Computed values

## orthorhombic RuNbO4 [Cmmm], [100]–[010] shear strain: +1.5%
DFT-PBE results
net spin moment: 0.17 μB/atom

## Si3GeSn2 [Imm2], -1% uniaxial strain along [010]
DFT-PBEsol results
longest Si bond length in the first coordination shell: 2.571 Å
strain averaged over the two transverse directions: 0.230 %

## anti-litharge CuI, [110] axis strained uniaxially by +1%
PBE+D3(BJ) results
strain averaged over the two transverse directions: -0.467 %

## rhombohedral TiV2Si2C5 [R3m]
MACE-MPA-0 (machine-learned potential) results
C44: 72.73 GPa
νH: 0.328
aggregate compressional wave velocity VP: 8.817 km s⁻¹
polycrystalline transverse sound velocity: 4.458 km s⁻¹
Debye characteristic temperature from elastic data: 659.0 K

## BaGaAlTe4 [I222]
MACE-MPA-0 (machine-learned potential) results
Hill shear modulus: 13.37 GPa
Hill Young's modulus EH: 32.65 GPa

## MgNi4S6 [R-3], -1% uniaxial strain along [0001]
DFT-PBEsol results
DOS within ~0.4 eV of EF: 0.583 states/eV per atom
total energy per atom referenced to zero strain: 0.517 meV per atom
tension-positive uniaxial stress: -1.101 GPa

## rutile SnO2 [P42/mnm], +1.5% biaxial strain in the (110) plane
DFT-r2SCAN results
out-of-plane strain ε⊥ for the (110) orientation: -0.560 %

## monoclinic Sc2YGa3N6 [Cm]
DFT-PBE results
remark: without LO-TO splitting
top zone-centre optical mode: 640 cm^-1

## Mg2SbTe2 [P63/mmc]
optB88-vdW results
remark: doubtful: it includes the strain energy of another functional's geometry
formation energy: -0.32 eV atom⁻¹

## cubic SiIn [Fm-3m]
r2SCAN+D3(BJ) results
DOS within ~0.2 eV of EF: 0.449 states/eV per atom
average Fermi velocity: 12.93 10⁵ m/s

## AgO [P42/mmc], -1.6% biaxial strain in the (001) plane
DFT-PBE results
remark: without LO-TO splitting
top zone-centre optical mode: 453 cm^-1

## Ti3InN [Pm-3m], +1.5% uniaxial strain along [110]
SevenNet-0+D3(BJ) (machine-learned potential) results
remark: without LO-TO splitting
top zone-centre optical mode: 341 cm^-1